rhombohedral Li<sub>4</sub>SrP<sub>2</sub> in R-3m
functional: derived from G0W0 with the Wannier-Mott model (from r2SCAN)
calculated mismatch between the optical gap and 3.9 eV: 1.85 eV

tetragonal MgGaGe in P4/nmm
functional: DFT (PBE)
net moment: 0.00 μB/atom

trigonal PtSeS in P3m1
functional: r2SCAN+rVV10
shear modulus: 34 GPa
Young's modulus: 82 GPa

orthorhombic WNiB in Pnma
functional: DFT (PBE)
net moment: 0.00 μB/atom